According to HSE06 (relaxed in HSE06), the H2O/2OH defect from one additional water molecule in amorphous In-Ga-Zn-O (cation composition 1:1:2) (at a site beside a void where it rests at charge 0 as two hydroxyls, with O bonded to Zn at 2.06 Å, Zn at 2.08 Å, In at 2.18 Å, and O bonded to Ga at 1.90 Å, Zn at 2.07 Å) (remark: a learned potential made the glass; not checked against measurements, and a related check on crystals missed; one site in one model; includes a lasting rearrangement of the glass) has an energy difference ΔE (two hydroxyls minus intact molecule) of -0.63 eV.